Calculations on orthorhombic LaAuGaAl2 (#44) with r2SCAN meta-GGA yield a magnitude of CQ(Ga) of 21.7 MHz and a frequency of the uppermost Ga NQR line of 12.1 MHz. Calculations on Ba4CaCu2Fe4F28 (C2) with r²SCAN+U yield a magnitude of CQ(Cu) of 72.9 MHz and a frequency of the uppermost Cu NQR line of 37.5 MHz.